Within BEEF-vdW, a (100)-oriented surface of Zn$_{4}$LaMg$_{2}$ (I4/mmm) (10.4 Å thick film) is found to have a work function of 4.21 eV. Fe3Al (Immm) was studied in GGA-PBEsol, where its lattice constant a equals 4.004 Å, its lattice constant b equals 4.005 Å, its lattice constant c equals 5.657 Å, its density equals 7.121 g/cm³, its mean distance to the nearest neighbour equals 2.451 Å and its mean distance from Fe to its 8 nearest neighbours equals 2.451 Å. In the lab, Fe3Al (DO3, Fm-3m) shows a density of 6.72 g/cm³ (listed for Cr-containing Fe3Al (about 5% Cr, minor Mo, Nb, Zr, B)). Within PET-OMAD-S (machine-learned potential), a (100)-oriented surface of Zn$_{6}$Ir$_{3}$Mg$_{2}$ (C2/m) (8.6 Å thick film) is found to have a surface energy of 1.56 J/m2. A (10$\bar{1}$0)-oriented surface of NiGe (P6/mmm) (10.0 Å thick film) was studied in r²SCAN, where its surface energy equals 1.43 J/m2.